the reaction SiF* + H* → HF* + Si* on Pt(111) by harmonic transition-state theory on r2SCAN+rVV10//rev-vdW-DF2 (remark: the same calculation in rev-vdW-DF2 missed its lab check on barriers) -> log10 of the forward rate constant in s⁻¹ (200 °C, per site at unit coverages) -12.9, log10 of the forward rate constant in s⁻¹ (300 °C, per site at unit coverages) -8.4, log10 of the forward rate constant in s⁻¹ (400 °C, per site at unit coverages) -5.2, log10 of the backward rate constant in s⁻¹ (300 °C, per site at unit coverages) 9.8
initially bare Ru(10-10), after adsorbing 4.4 H per nm², 0.92 nm² cell by r2SCAN+rVV10 (remark: from a provisional projection; its electronic state is in doubt; r2SCAN+rVV10's magnetism here may be an artefact) -> mean ICOHP of the intact back bonds to Ru before the modification (surface Ru bonded to 1 H of the added atoms) -1.64 eV, mean ICOHP of the intact back bonds to Ru after the modification (surface Ru bonded to 1 H of the added atoms) -1.55 eV